Compound, Space group, Functional, Volume per atom [Å3/atom]
PbSi2O6, P-31m, r2SCAN, 9.7